Crystal & Symmetry & Case & Method & ρ₀ × λ, isotropic constant electron mean free path [×10⁻¹⁶ Ω m²] \\
\hline
Tl₃Ca & Pm-3m, No. 221 & at the r2SCAN equilibrium geometry & r2SCAN with spin–orbit coupling & 15.9 \\